DFT-r2SCAN run on low-density amorphous InGaZnO₄ (4.75 g/cm³), Zn atom (bonded to 3 O; 2.39 Å from the defect) at interstitial H (charge +1; as a hydroxyl; nearest metals Ga at 2.2 Å, Zn at 2.3 Å, Zn at 2.4 Å, In at 3.1 Å and Ga at 3.1 Å) (remark: such values missed their lab check; a learned potential made the glass; includes a lasting rearrangement of the glass) finished: ⁶⁷Zn quadrupole coupling C_Q (eQV_zz/h) = 40.1 MHz, asymmetry η_Q of the quadrupole coupling tensor = 0.79